[r²SCAN] ZrTi₆Sn₂Si₂ in R3m, #160: density = 5.739 g/cm³, mean distance to the nearest neighbour = 2.731 Å, lattice constant a = 5.570 Å, lattice constant c = 21.71 Å, mean distance from Sn to its 10 nearest neighbours = 2.890 Å, mean distance from Si to its 10 nearest neighbours = 2.866 Å
[r²SCAN] Ba3MgCd3Au4 in Cm: density = 8.664 g/cm³, mean distance to the nearest neighbour = 2.999 Å, lattice constant a = 17.76 Å, lattice constant b = 4.583 Å, lattice constant c = 8.304 Å, β of the conventional cell = 117.7 °